First-principles data

compound, space group, case, method, result
HfSrSb₂O₈, P3̄m1, -, r²SCAN, median energy of the optical transitions 8.520 eV
InGaAl8As4Sb6, Pm, -, OFR2, median energy of the optical transitions 3.774 eV
scheelite-type HfGeO₄, -, biaxially strained by +2.4% in the (110) plane, PBEsol, "median energy of the optical transitions 8.945 eV; mean in-plane stress, positive in tension 8.258 GPa"
thallium rubidium tin oxide (TlRbSn₂O₃), R3̄m, -, HSE06+BSE, median energy of the optical transitions 3.409 eV
BN, F4̄3m, "+2.4% shear, axes [110] and [001]", HSE06+BSE, median energy of the optical transitions 11.39 eV
Sn₃GeTe₄, P2/c, +1.5% strain applied along the [001] axis, mBJ, median energy of the optical transitions 1.668 eV
ZnCdSSe, P6₃mc, keeping the MgZnSSe lattice, HSE06+BSE, median energy of the optical transitions 5.606 eV
magnesium niobium oxide (Mg₃Nb₂O₈), C2/m, -1% strain applied along the [100] axis, r²SCAN, "median energy of the optical transitions 8.731 eV; energy relative to the unstrained cell 0.610 meV/atom; uniaxial stress, positive in tension -1.539 GPa"
Al₂Ga₂ZnMgO₈, Imm2, biaxially strained by -1.5% in the (001) plane, r2SCAN+D4, "median energy of the optical transitions 12.20 eV; energy relative to the unstrained cell 3.998 meV/atom; mean in-plane stress, positive in tension -4.119 GPa"
KCs₂SbF₆, Fm3̄m, -, r²SCAN, median energy of the optical transitions 11.88 eV
HfZr3O8, I-42m, -, PBEsol, median energy of the optical transitions 8.179 eV
Zn₂AgCu₃Si₂Te₈, C2, biaxially strained by +0.5% in the (010) plane, PBEsol, "median energy of the optical transitions 2.992 eV; energy relative to the unstrained cell 0.248 meV/atom; mean in-plane stress, positive in tension 0.315 GPa"
Sb₂S₃, P2₁/m, -, rev-vdW-DF2, median energy of the optical transitions 2.705 eV
HfZr₂S₂Se₄, P3m1, biaxially strained by +0.75% in the (0001) plane, rev-vdW-DF2, "median energy of the optical transitions 2.568 eV; energy relative to the unstrained cell 1.100 meV/atom; mean in-plane stress, positive in tension 1.037 GPa"
sodium beryllium zinc phosphide (NaBe₂Zn₂P₃), R3m, "R3m-type order, 67% pairs of dissimilar atoms", PBE0-1/3, median energy of the optical transitions 6.552 eV
Mg2As2O7, C2/m, on the lattice of Mg2Ta2O7, SOGGA, median energy of the optical transitions 9.051 eV
lithium silver chloride (LiAg₂Cl₃), Fmmm, -, LDA, median energy of the optical transitions 7.149 eV
barium bismuth hafnium oxide (BaBi₂HfO₆), R3, -, r²SCAN, median energy of the optical transitions 6.560 eV
LuPO4, I41/amd, on the lattice of LuSbO4, r²SCAN, median energy of the optical transitions 10.45 eV
CTe₂, Cmce, -, MS-B86bl, median energy of the optical transitions 2.291 eV
zincblende SnTe, -, -, OFR2, median energy of the optical transitions 2.605 eV
Ag₄C₄N₄Te₃S, Pm, "+4.5% (001) biaxial strain, out-of-plane dimension fixed", Hartree-Fock, median energy of the optical transitions 13.04 eV
Cu2CdSiS4, Pmn21, at 2.5 GPa, PBEsol, median energy of the optical transitions 5.210 eV
Ca2ZrPbO6, P21/c, on the lattice of Sr2ZrPbO6, PBEsol, median energy of the optical transitions 6.377 eV
ZnPb₅S₃Te₃, P3m1, keeping the Pb₅CdS₃Te₃ lattice, PBEsol, median energy of the optical transitions 2.276 eV
CaCsSbCl₆, P312, biaxially strained by -0.5% in the (0001) plane, MGGAC, median energy of the optical transitions 8.866 eV
Ag₃LiNaKP₂, R3m, keeping the KNaLiAu₃P₂ lattice, PBEsol, median energy of the optical transitions 2.414 eV
KTlCa2Br6, R3, on the lattice of KTlPb2Br6, r²SCAN, median energy of the optical transitions 8.101 eV
Sn₂BiScBa₂O₉, Cmmm, -, r²SCAN, median energy of the optical transitions 7.106 eV
cesium scandium selenide (CsScSe₂), Immm, under 8 GPa, r²SCAN, median energy of the optical transitions 5.552 eV
Ba₄O₂TeSe, Amm2, -, r²SCAN, median energy of the optical transitions 5.963 eV
barium vanadium oxide (Ba₃V₂O₈), R3̄m, -, PBEsol, median energy of the optical transitions 7.429 eV